1. cobalt palladium antimonide CoPdSb2 in P-3m1: BEEF-vdW density of states within about 0.4 eV of the Fermi level 0.598 states/eV per atom
2. TiNbAu intermetallic in P4/nmm, neutral Nb-on-Ti antisite (Nb(Ti)), simulation box of 24 atoms: DFT (r2SCAN) density of states within about 0.4 eV of the Fermi level 0.848 states/eV per atom